crystal	symmetry	system	functional	remark	result
adsorbate-free Ta(110)	-	C atom (bonded to O and Mo, and to 3 Ta of the surface; one of 4 alike) of intact adsorbed Mo(CO)6, coverage 0.81 per nm²	PBEsol ΔSCF on r2SCAN+rVV10 geometries	its lab check passed, but had no case like this	C 1s binding energy (referenced to the Fermi level, calibrated to one measured line) 284.51 eV
Si-H oxidation in SiH2(SiH3)-H by H2O2 with HCl in water (Si cluster model)	-	3 further explicit waters, etchant at 1 mol/L, its parts already together, one-step oxidation	r2SCAN-D4/SMD//B3LYP-D4	this method missed its lab check	Gibbs free energy of activation ΔG‡ at 25 °C for the greatest climb from the reactants or any previously reached minimum 88.5 kJ/mol; decadic logarithm of the Eyring–Polanyi rate per bond in s⁻¹ at 25 °C with the pre-formed etchant complex at 1 mol dm⁻³ -2.7
interstitial O near the Si(001)/Si2N2O interface	-	0.3 Å into the Si from interface 2, bonded to 2 Si at charge 0, bonded to 2 Si at charge -2, Fermi level at the VBM of Si, against O2 molecules	hybrid DFT (HSE06)	one site in one model; its rebonding leaves an atom further out short of a bond; the defect moves or rebonds away from this site; not checked against measurements	ΔEf, charge state -1 -0.86 eV
InAl3P4	P-43m	tungsten incorporated on the indium sublattice (WIn), an ordered alloy	DD-RSH-CAM	a charge may not be stable	maximum stable charge state 2 e
Ga-Zn-O in the amorphous phase (Ga:Zn at. ratio 2:1)	-	O atom (bonded to 1 Ga and 2 Zn; 3.21 Å from the defect) at an O vacancy holding one H (charge +1; as H on metal; the missing O was bonded to 2 Ga and 1 Zn; nearest metals Zn at 1.7 Å, Ga at 1.8 Å, Ga at 3.1 Å, Ga at 3.3 Å and Ga at 3.3 Å)	LAK on r2SCAN geometries	such values missed their lab check; a learned potential made the glass	NQCC C_Q for ¹⁷O -3.48 MHz
alpha-quartz SiO2	-	arsenic–magnesium defect pair (AsSi–MgSi), in its lowest form at each charge	HSEsol	not checked against measurements	lowest diagonal component of the elastic dipole tensor in its principal axes, for charge state -1 and a Fermi level at the valence band edge (positive if it swells the crystal) -1.2 eV; P2 (principal elastic dipole components ordered P1 ≤ P2 ≤ P3, positive = expansive), q = -1, EF = E_VBM 1.2 eV; largest principal value of the elastic dipole tensor in charge state -1 with the Fermi level at the VBM (positive for lattice expansion) 7.0 eV
reaction Si2H6* → 2 SiH3* on Ru/Si-terminated CsCl-type RuSi(110) precovered with 7.2 Cl per nm²	-	0.97 nm² cell	harmonic transition-state theory on RPBE//rev-vdW-DF2	the surface itself rearranges; the layer rearranges into a higher form than its reference, and a lower one may exist; any barrier to entering the layer is left out	log10 of the reactive uptake coefficient at 300 °C, excluding site blocking by the layer -10.8
AlN(10-10) surface with every topmost Al capped by one OH and every topmost N by one H	-	Cl atom (bonded to Si; one of 4 alike) of intact adsorbed SiCl4, coverage 1.08 per nm²	r2SCAN on r2SCAN+rVV10 geometries	the surface is metastable, as it has a lower form; at best metastable, as a reacted form is lower	ground-state partial charge on Cl from Bader analysis -0.73 e; atoms-in-molecules (AIM) charge on Cl with the core vacancy present and its charge counted 0.03 e; screening electrons gained by the adsorbate with the core hole (Bader count, which overstates charge transfer) 0.12; difference between the highest and lowest initial-state Cl 2p3/2 shifts of like atoms 0.18 eV
amorphous Ga2O3	-	O atom (bonded to 3 Ga; 3.14 Å from the defect) at interstitial H (charge -1; as a hydroxyl; nearest metals Ga at 2.4 Å, Ga at 2.5 Å, Ga at 2.7 Å, Ga at 2.7 Å and Ga at 2.8 Å)	DFT (r2SCAN)	not checked against measurements; a learned potential made the glass; metals trap two of the electrons; without the cell's charged background, about 0.2 eV higher per unit of positive charge; with the core hole its sign may differ	initial-state O 1s core-level shift (CLS) from the mean O binding energy in the defect-free film -0.07 eV; initial-state O 1s core-level binding energy shift relative to the same atom in the defect-free structure -0.23 eV
amorphous In-Zn oxide (In:Zn = 1:3)	-	O atom (bonded to 1 In and 3 Zn at 1.95 to 2.48 Å), defect-free, quenched sample 7	HSE06 on r2SCAN geometries	such values missed their lab check; a learned potential made the glass	NQCC C_Q for ¹⁷O 4.44 MHz
adsorbate-free Cu(111)	-	Si atom (bonded to N and 3 C) of intact adsorbed trimethyl(pyrrolidino)silane, coverage 0.67 per nm²	r2SCAN on r2SCAN+rVV10 geometries	-	ground-state partial charge on Si from Bader analysis 2.85 e; atoms-in-molecules (AIM) charge on Si with the core vacancy present and its charge counted 2.09 e; screening electrons gained by the adsorbate with the core hole (Bader count, which overstates charge transfer) 0.31
the aqueous oxidation of the Ge-Si bond of GeH2(SiH3)-SiH3 (a cluster model of SiGe) by H2O2	-	6 further explicit waters, etchant at 1 mol/L, multistep oxidation	B3LYP-D4/C-PCM	this method missed its lab check; a lower path may exist; ωB97M-V's barriers for Ge and SiGe are far above those from measured etch rates	ΔG at 25 °C from the lower to the upper of the two points defining the ωB97M-V barrier 131.1 kJ/mol
*Al(CH3)3 → *Al(CH3)2 + *CH3 on Al3Sc(111) (Al/Sc-terminated, Sc precoverage 10.3 nm⁻²)	-	1.16 nm² cell	RPBE//rev-vdW-DF2	the barrier may be too high, as the path starts above the reactants' lowest state	activation barrier for the back reaction starting from separately adsorbed products 0.77 eV
a-Si:H supercell of composition H12Si108 (hydrogen atomic fraction 10%)	-	reaction Si-Si + CH3OH → Si-OCH3 + H-Si of one molecule with one Si-Si bond, at one 2.36 Å bond picked as typical, with the attacked Si bonded to 4 Si, and the leaving Si to 4 Si at angles of 88°, 102° and 111° to the bond	r2SCAN+rVV10	a learned potential made the glass; the highest of 3 saddles	theoretical HOMO–LUMO gap of the transition-state cell at Γ 1.04 eV
O_i at the SiO2/Al0.25Ga0.75N interface for both polarities of Al0.25Ga0.75N	-	0.5 Å into the amorphous SiO2 from interface 2, the N face, (000-1), of Al0.25Ga0.75N against SiO2, bonded to 1 Ga + 1 Si at charge +2, bonded to 1 Ga + 1 Si at charge -2	DFT (r2SCAN)	one site in one model; includes a wider rearrangement of the stack; the defect moves or rebonds away from this site; an unsure charge correction; its depth differs with its charge; the same calculation in HSE06 missed its lab check	thermodynamic charge-state transition energy (0/-2) from the valence band top of Al0.25Ga0.75N 1.66 eV
gaseous Li(hmds)(C5H13NO) (C5H13NO has SMILES COCCN(C)C)	-	from the crystal with space group P21/c, 4 formula units per primitive cell, an ordered model of a disordered crystal	rev-vdW-DF2	-	total dipole moment 8.97 D; mean Li-N bond length 1.993 Å; mean Li-O bond length 1.953 Å
amorphous indium gallium zinc oxide with an atomic ratio of In:Ga:Zn = 3:1:2	-	O atom (neighbours Ga at 1.83 Å (which has 4 O), In at 2.06 Å (6 O), In at 2.13 Å (4 O); 3.26 Å from the defect) at an O vacancy with one H 2.7 Å away (charge 0; as H on metal; the missing O was bonded to 1 In, 1 Ga and 2 Zn; the metals nearest to the vacant site are Ga at 1.7 Å, In at 2.0 Å, Zn at 2.8 Å, Zn at 3.0 Å and Zn at 3.0 Å)	HSE06 on r2SCAN geometries	not checked against measurements; a learned potential made the glass; it may ionize in a larger cell; this form is never the stable one in HSE06	one-third of the trace of the ¹⁷O hyperfine tensor -41.7 MHz; ¹⁷O hyperfine coupling Axx (smallest-magnitude principal value) -33.5 MHz; ¹⁷O hyperfine principal value (intermediate in magnitude) -33.7 MHz; ¹⁷O hyperfine tensor eigenvalue of greatest magnitude -57.9 MHz
gas-phase reaction MoO(OH)2Cl2 + H2O → MoO(OH)3Cl + HCl	-	-	CCSD(T)//ωB97X-D3(BJ)	the same calculation in ωB97M-V missed its lab check on transition metals' reaction enthalpies	reaction enthalpy ΔHr (298 K) 21.6 kJ/mol
clean β-Si3N4(10-10) slab	-	surface Si atom (bonded to 3 N, and to N of the adsorbate; 0.4 Å above the adsorbate-free surface's top heavy atom; Si-N 1.69 to 1.82 Å, Si-adsorbate N 1.72 Å) beside reacted Hf(NMe2)4 (split into C6H17HfN3 (on N and Si), H (on N) and C2H6N (on Si)), coverage 0.76 per nm²	HSE06 ΔSCF on r2SCAN+rVV10 geometries	its lab check passed, but had no case like this; other products may be lower	Si 2p3/2 core ionization energy (relative to the vacuum level of the surface with no adsorbate, calibrated using one experimental peak) 108.03 eV; silicon 2p3/2 core-electron binding energy shift (ΔCEBE) from the same level in the substrate 0.59 eV
polar orthorhombic (Pca21) ZrO2 with Sc on 6.25% of the cation sites and Cl on 3.12% of the anion sites	-	stress-free, one quasi-random Zr30Sc2O62Cl2 cell, uniform polarization reversal with oxygen crossing the cation planes, through Pbcm	DFT (PBEsol)	the same calculation in r2SCAN+rVV10 missed its lab check; real films switch at far lower fields	intrinsic coercive field for forward switching, from the steepest slope of the energy path 12.7 MV/cm; homogeneous-switching coercive field from the path's steepest slope, backward 12.3 MV/cm
otherwise clean GaAs(110)	-	reaction H* + H* → H2(g) (recombinative desorption) at two bonded surface atoms (Ga-H and Bi-H), 1.35 nm² cell	HSE06-D3(BJ)//r2SCAN+rVV10	r2SCAN+rVV10 missed its lab check on barriers	ΔE‡ 0.75 eV; reverse activation energy from the adsorbed products 1.28 eV
amorphous Ga-Zn oxide (Ga:Zn = 1:1)	-	Ga atom (bonded to 5 O; to 4 O without the defect; 3.88 Å from the defect) at interstitial H (charge -1; as H on metal; nearest metals Ga at 1.5 Å, Zn at 2.1 Å, Ga at 2.7 Å, Zn at 2.9 Å and Ga at 3.1 Å)	LAK on r2SCAN geometries	such values missed their lab check; a learned potential made the glass; usually not the lowest form at this charge; includes a lasting rearrangement of the glass	NQCC C_Q for Ga-71 -11.7 MHz
reaction Al(EtCp)Cl2* → Al(EtCp)Cl* + Cl* on Al-terminated Ni2Al3(10-11)	-	-	RPBE//rev-vdW-DF2	-	Ea from the adsorbed reactant 0.48 eV; Ea,app (from the gas-phase reactant) -0.79 eV
O interstitial near the amorphous Al2O3/bixbyite In2O3(001) interface	-	0.0 Å into the amorphous Al2O3 from interface 2, bonded to 1 Al + 1 In + 1 O at charge +2, bonded to 4 In at charge -2	DFT (r2SCAN)	one site in one model; a metastable level in HSE06; the glass itself may hold the carrier; not converged with the cell's size; the same calculation in HSE06 missed its lab check	(+2/+1) charge-transition level measured from the valence-band top of bixbyite In2O3 0.58 eV
H interstitial in amorphous In-Ga-O (In:Ga = 1:5)	-	180-atom sample no. 3	HISS + transition-state theory with r2SCAN prefactors	a learned potential made the glass; the activation energy is too high, to judge by measurements	Ea of defect diffusion in charge state +1, 100–400 °C 1.59 eV; log D0 (base 10, D0 in cm²/s) from the Arrhenius relation D = D0 exp(-Ea/kT), q = +1, 100 to 400 °C -1.2
H/Si(001)-(2×1) surface	-	reaction GaCH3(g) + H* → GaH(CH3)* (insertion in a surface bond) at a surface Ge atom next to Ge, 2.36 nm² cell	transition-state theory on HSE06-D3(BJ)//r2SCAN+rVV10	not checked against measurements	log10 reaction rate (s⁻¹ per free site, from the gas, 1 Torr, 400 °C) 1.5; log10 reaction rate (s⁻¹ per free site, from the gas, 1 Torr, 600 °C) 1.8; log10 reaction rate (s⁻¹ per free site, from the gas, 1 Torr, 800 °C) 2.1; log10 reaction rate (s⁻¹ per free site, from the gas, 1 Torr, 1000 °C) 2.3; log10(k/s⁻¹) from the adsorbed state at 400 °C 5.7; log10(k/s⁻¹) from the adsorbed state at 600 °C 7.1
P21/c monoclinic phase of Hf0.5Zr0.5O2 with Mg dopants at 6.25% of cation sites and charge-neutralizing O vacancies at 3.12% of sites	-	clamped to the polar phase's (001) plane at -2% biaxial strain, in its own lowest orientation, one quasi-random Hf15Zr15Mg2O62 cell	DFT (LDA)	not checked against measurements	energy referenced to the polar Pca21 film -29.3 meV per formula unit
In-Ga-O in the amorphous phase (In:Ga at. ratio 2:1)	-	In atom (bonded to 5 O; 3.64 Å from the defect) at an O vacancy (charge +2; the missing O was bonded to 2 In and 1 Ga; nearest metals Ga at 2.1 Å, In at 2.3 Å, In at 2.4 Å, In at 3.4 Å and In at 3.6 Å)	DFT (r2SCAN)	such values missed their lab check, which had only other elements; a learned potential made the glass	quadrupole coupling constant C_Q of ¹¹⁵In -271 MHz; EFG asymmetry parameter η 0.79
amorphous indium gallium zinc oxide with an atomic ratio of In:Ga:Zn = 1:3:6	-	O atom (of a hydroxyl; neighbours Zn at 1.98 Å (which has 4 O), Zn at 2.05 Å (4 O), Zn at 2.08 Å (4 O); H at 0.997 Å; 1.0 Å from the defect) at interstitial H (charge +1; as a hydroxyl; nearest metals Zn at 2.4 Å, Zn at 2.4 Å, Zn at 2.5 Å, Ga at 2.6 Å and Zn at 2.6 Å)	DFT (r2SCAN)	such values missed their lab check; a learned potential made the glass	NQCC C_Q for ¹⁷O -3.81 MHz; EFG asymmetry parameter η 0.44
4H-SiC (P63mc) with Pb on 6.25% of the C sites (3.0×10²¹ cm⁻³)	-	periodic array of neutral dopants, site beside 4 Si (hexagonal), at the undoped r2SCAN lattice, site symmetry 3m, no spin-orbit coupling	DFT (r2SCAN)	not checked against measurements; the structure may be peculiar to so small a cell; another form is close in energy, and other methods may prefer it; the doped cell is a semimetal	theoretical average energy of the next-to-lowest dopant band within the band gap, referenced to the valence-band maximum 2.08 eV; theoretical lower edge of the second-lowest in-gap impurity band relative to the valence band maximum 1.49 eV; theoretical second-lowest in-gap impurity-band top, E − E_VBM 2.98 eV; fraction of states filled in the second-lowest impurity band in the band gap 81 %; fraction of the second-lowest impurity band in the gap localized on Pb 31 %; weight on atoms neighboring Pb of the second-lowest impurity band in the band gap 25 %
Sb-site-doped GaSb (F-43m) with 5.5×10²⁰ Sn atoms per cm³ (3.12% of that sublattice)	-	periodic array of neutral dopants, at the undoped r2SCAN+rVV10 lattice, no spin-orbit coupling	LAK on r2SCAN geometries	not checked against measurements	hole–dopant coupling strength (RMS matrix element × cell volume, Δk = 0.52 Å⁻¹, 0.30 eV from the VBM) 77 eV Å³
clean Si0.25Ge0.75(001)-2×1	-	band of the bend of SiH bonded to two Ge and Si (the higher in wavenumber of 2 such; one mode per cell) at the reacting site after the step BH3(g) → BH2* + H* (at the two atoms of one dimer (bare Si and bare Si)), 2.5 nm² cell	rev-vdW-DF2	the product may have lower forms	ν̃_harm 583 cm^-1